Computed values

When KBaPdTaO6 [R3m] is calculated with r²SCAN+rVV10, the ΔEf is -2.27 eV/atom.
When KBa3ZnTa3N8 [P21/c] is calculated with DFT-HSE06, the theoretical direct gap Eg^dir is 3.36 eV and the theoretical band gap with SOC is 3.24 eV.
When Ba5Nb2O11 [C2/c, monoclinic] is calculated with DFT-r2SCAN, the average volume per atom is 16.2 Å3/atom.
When TiNb2WMoTc2 [Pnma] is calculated with DFT-r2SCAN, the ΔEf is -0.35 eV/atom.
When Au3Mn2 [P4132, cubic] is calculated with DFT-r2SCAN, the net magnetization is 0.00 Bohr magnetons per atom.
When SiN2 [Pa-3] is calculated with DFT-r2SCAN, the ΔEf is -0.63 eV/atom.
When the (100) facet of Au7NiCa4 [P1, triclinic] (nonmagnetic calculation) is calculated with DFT-r2SCAN, the surface energy σ is 0.76 J m⁻².
We ran DFT-r2SCAN on LuHo3Pb4O14 [R-3m, rhombohedral] and found that its ρ is 9.56 g/cm³ and its signed distance to the hull of all other phases (positive above) is 12 meV per atom.
When In5AgSe4S4 [F-43m, cubic] is calculated with r²SCAN+rVV10, the shear modulus G is 17 GPa and the E is 48 GPa.
When Re2Zn5N8 [P-42m, tetragonal] is calculated with DFT-r2SCAN, the average volume per atom is 12.7 Å3/atom.
We ran r²SCAN+U on TiMnO4 [P21/c, monoclinic] and found that its net magnetization is 0.00 Bohr magnetons per atom.
When Cu3Ir2 [R-3m, rhombohedral] is calculated with DFT-r2SCAN, the ΔEf is 0.07 eV/atom.